Calculated properties

Formula, Symmetry, lab value, Theory, Result
intermetallic Ti6AuGa, Pm-3, -, r²SCAN, density ρ 7.04 g/cc; ΔE vs. competing phases 0 meV/atom; atomisation energy per atom 4.66 eV atom⁻¹; total DOS at the Fermi energy 1.00 per eV per atom
lutetium cobalt tungsten oxide (Lu7CoW8O32), C2, -, r²SCAN+U, density ρ 9.60 g/cc; ΔE vs. competing phases 25 meV/atom
Zn8AlSi7Sb16, I-4, -, HSEsol, density ρ 5.19 g/cc; ΔE vs. competing phases 49 meV/atom
AgBSe2, I-42d, -, r²SCAN, density ρ 6.01 g/cc; ΔE vs. competing phases 54 meV/atom; atomisation energy per atom 3.65 eV atom⁻¹
Cu2Sb-type MnAlGe, P4/nmm, density = 5.65 g/cm³ (tetragonal), r²SCAN, density ρ 5.76 g/cc; ΔE vs. competing phases 20 meV/atom; atomisation energy per atom 3.76 eV atom⁻¹; total DOS at the Fermi energy 0.31 per eV per atom
intermetallic CrGa2, P4/mmm, -, r²SCAN, density ρ 6.18 g/cc; ΔE vs. competing phases 37 meV/atom; atomisation energy per atom 3.13 eV atom⁻¹; total DOS at the Fermi energy 0.50 per eV per atom
intermetallic HfZnAl, Cmmm, -, r²SCAN, density ρ 8.75 g/cc; ΔE vs. competing phases 65 meV/atom; atomisation energy per atom 4.18 eV atom⁻¹; total DOS at the Fermi energy 0.37 per eV per atom
thulium tin telluride (Tm2SnTe), I41/amd, -, r²SCAN, density ρ 8.46 g/cc; ΔE vs. competing phases -6 meV/atom; total DOS at the Fermi energy 0.14 per eV per atom
platinum telluride (Pt8Te), I4/mmm, -, r²SCAN, density ρ 19.49 g/cc; ΔE vs. competing phases 117 meV/atom; atomisation energy per atom 5.25 eV atom⁻¹; total DOS at the Fermi energy 0.94 per eV per atom
Mg31Ru32SiP32, Cm, -, GGA-PBEsol, density ρ 6.00 g/cc; ΔE vs. competing phases 17 meV/atom; total DOS at the Fermi energy 0.41 per eV per atom
cryolite-type Na3CuF6, -, -, r²SCAN+rVV10, density ρ 3.49 g/cc; ΔE vs. competing phases -58 meV/atom; atomisation energy per atom 3.85 eV atom⁻¹
intermetallic Nd2Ni2Ag, Cmmm, -, r²SCAN, density ρ 8.15 g/cc; ΔE vs. competing phases -11 meV/atom; total DOS at the Fermi energy 0.81 per eV per atom